First-principles data

Ag2P7 (C2/m, #12) / r2SCAN / electron mass 4° off the ab-plane normal: 0.46 m_0 / electron m* at 4° relative to the a axis: 0.82 m_0 / effective electron mass in the b direction: 1.4 m_0
ordered NaHg0.5Cd0.5Br3 (R3, #146) / r2SCAN+rVV10 / electron eff. mass (ab plane): 0.42 m_0 / electron m* (∥ c): 0.35 m_0
Bi2O3 (Fdd2, #43) / r2SCAN / effective electron mass in the a direction: 0.90 m_0 / effective electron mass in the b direction: 0.95 m_0 / electron m* (∥ c): 1.6 m_0
PbTiO3 (P2_1/m, #11) / r2SCAN+rVV10 / effective electron mass in the b direction: 1.1 m_0 / effective electron mass in the a direction: 1.4 m_0 / out-of-plane (⊥ ab) electron effective mass m*: 20 m_0
Rb3CeHo2S6 (C2/m) / r2SCAN+rVV10 / effective electron mass in the b direction: 0.67 m_0 / effective mass of conduction electrons along a direction inclined 4° to the reciprocal lattice vector a*: 0.68 m_0 / electron effective mass at 4° from the c axis: 0.73 m_0
Ca2BiMnO6 (P2_1/m, #11) / r2SCAN+U / effective electron mass in the b direction: 0.56 m_0 / electron mass 2° off the ab-plane normal: 3.1 m_0 / electron m* at 2° relative to the a axis: 13 m_0
KAgYCl5 (C2/c, #15) / r2SCAN+rVV10 / effective mass of electrons at an angle of 7° to [101]: 0.54 m_0 / effective electron mass in the b direction: 0.71 m_0 / effective mass of electrons at an angle of 15° to [10−1]: 1.1 m_0
RbIrCl6 (R-3m, #166) / r2SCAN+rVV10 / electron eff. mass (ab plane): 5.3 m_0 / electron m* (∥ c): 13 m_0
C26H36Cd2N2S6 (P-1, #2) / r2SCAN+rVV10 / effective mass of electrons at an angle of 9° to [1−11]: 3.3 m_0 / me* at 20° from the (010) plane normal: 7.8 m_0 / effective mass of electrons at an angle of 10° to [10−1]: 13 m_0
SrTaO2N (Ama2, #40) / r2SCAN / electron m* (∥ c): 0.38 m_0 / effective electron mass in the b direction: 0.40 m_0 / effective electron mass in the a direction: 1.3 m_0
NiTi2(PO4)3 (R-3c, #167) / r2SCAN+U / electron eff. mass (ab plane): 46 m_0 / electron m* (∥ c): 12 m_0
Sr2GeO4 (Fddd, #70) / r2SCAN / effective electron mass in the b direction: 0.38 m_0 / effective electron mass in the a direction: 0.41 m_0 / electron m* (∥ c): 0.46 m_0